Computed values

lone strontium adatom on suspended monolayer 1H-WS2 with one oxygen dopant replacing an S atom of the upper face, at the site where it settles coming from above, 81 atoms per repeat unit of the sheet | HSE06+rVV10 on r2SCAN+rVV10 geometries (remark: the spin state depends on the k-mesh) | highest filled level relative to the vacuum (on the atom's side): -3.60 eV | lowest empty level relative to the vacuum (on the atom's side): -3.34 eV